First-principles data

We ran r2SCAN on tetragonal Cu6ZnFe2Sn3S12 in #82 and found that its K/μ is 2.52, its longitudinal sound velocity vL is 5.06 km s⁻¹, its transverse sound velocity is 2.58 km s⁻¹, its mean sound velocity vm is 2.89 km s⁻¹, its Debye temperature (ΘD) is 318 K and its κL,min is 0.78 W/m·K.

We ran r2SCAN on monoclinic BiZnF5 in #15 and found that its volume is 15.4 Å3/atom.

When monoclinic (ClO2)BF4 in #9 is calculated with r2SCAN+rVV10, the energy above the ground-state hull is 0.0 meV atom⁻¹, the cohesive energy of the solid is 3.82 eV/atom and the density is 2.57 g/cc.

When monoclinic C3H16N6O2S3 in #15 is calculated with r2SCAN+rVV10, the elastic constant C11 is 31.5 GPa, the elastic constant C12 is 13.4 GPa, the elastic constant C13 is 14.9 GPa, the elastic constant C22 is 28.1 GPa, the elastic constant C23 is 8.5 GPa and the elastic constant C33 is 31.6 GPa.

We ran r2SCAN on cubic Gd3ZrO in #221 and found that its unscreened Drude plasma energy is 2.15 eV, its lowest plasmon excitation energy is 12.66 eV, its plasmonic quality factor −ε1/ε2 at 633 nm is 0.16, its absorptance averaged over the solar spectrum in the opaque limit is 42 %, its visible light transmission (VLT) through a 10 nm film is 28 % and its interband ε2 averaged over 800–2500 nm is 37.

We ran r2SCAN on tetragonal Mg2In9Sn in #123 and found that its interband contribution to ε2 at 0.5 eV is 251, its interband contribution to ε2 at 0.75 eV is 130, its interband contribution to ε2 at 1 eV is 92, its interband contribution to ε2 at 1.25 eV is 55, its interband contribution to ε2 at 1.5 eV is 34 and its interband contribution to ε2 at 2 eV is 14.

When orthorhombic Y2Au3In5 in #36 is calculated with r2SCAN, the plasma frequency ωp is 3.24 eV, the vF,rms is 5.69 ×10⁵ m/s, the ρλ is 28.2 ×10⁻¹⁶ Ω m², the minimum plasma frequency is 2.23 eV, the largest principal value of ωp is 4.38 eV and the resistivity × MFP along the best axis is 14.8 ×10⁻¹⁶ Ω m².

When monoclinic NbOIBr2 in #5 is calculated with r2SCAN+rVV10, the K/μ is 1.49, the longitudinal sound velocity vL is 2.71 km s⁻¹, the transverse sound velocity is 1.61 km s⁻¹, the mean sound velocity vm is 1.78 km s⁻¹, the Debye temperature (ΘD) is 176 K and the κL,min is 0.36 W/m·K.